## Cu2Ti3NbP6O24 (R3, No. 146)
r²SCAN+U results
number of electrons in occupied 3p states per P atom: 1.0
centroid of the occupied P 3p PDOS (E_VBM = 0): -8.05 eV
number of electrons in occupied 2p states per O atom: 5.0
centroid of the occupied O 2p PDOS (E_VBM = 0): -5.82 eV